Calculated properties

PET-MAD-S 1.6+D3(BJ) (machine-learned potential) gives Br6 Hf1 Ru1 (P-31m) an arithmetic mean of the Voigt and Reuss shear moduli of 10.27 GPa, a Young's modulus (Voigt–Reuss–Hill average) of 25.12 GPa, a C11 of 23.93 GPa, a C12 of 5.25 GPa, a C13 of 5.74 GPa and a C33 of 68.85 GPa.
r²SCAN+SOC predicts that MoPt2-type VPt₂ (under biaxial strain of -2.25% in the (010) plane) has a DOS near EF (about ±0.2 eV) of 0.634 states/eV per atom, a mean magnitude of the group velocity on the Fermi surface of 4.953 10⁵ m/s, an E_strained − E_unstrained of 16.21 meV per atom and an average in-plane stress (σxx + σyy)/2 (tensile > 0) of -8.393 GPa.